Calculated properties

When tetragonal RbCuBr₂ (#84) is calculated with r2SCAN, the electronic permittivity by r2SCAN is 2.61.
When Ra2AcTaO6 (R-3) is calculated with r2SCAN, the electronic permittivity by r2SCAN is 4.25.
We ran r2SCAN on ferroelectric RbH₂PO₄ and found that its electronic permittivity by r2SCAN is 2.27.
We ran r2SCAN on tetragonal NaLiMg₂As₂ (#115) and found that its electronic permittivity by r2SCAN is 6.90.